First-principles data

CrH$_{16}$C$_{8}$O$_{2}$Br$_{2}$ (P$\bar{1}$, No. 2), (011) face, H termination above 2 H, C, HC (out of H$_{2}$C), HC, a half-occupied layer of H, C, H, O, H (out of H$_{2}$C) and Br, from the bulk band edges by HSE06 → ionization potential 3.50 eV
Ni3Mo2O8(SeO3) (P-1), (010) surface, ending in half a plane of O over Se, from the bulk band edges by HSE06 → ionization potential 8.18 eV
C8H40N4O16P4 (P21/c), (001) surface, ending in H (out of HO) over H, C (out of CH2O), 2 H, H (out of HN), half a plane of C, N (out of HN), 2 H, H2O (out of CH2O), O, O (out of HO) and O, from the bulk band edges by HSE06 → ionization potential 6.58 eV
cubic zinc nitride, (111) face, 3 Zn termination above 6 Zn, 3 Zn and 6 N, from the bulk band edges by r²SCAN → ionization potential 3.98 eV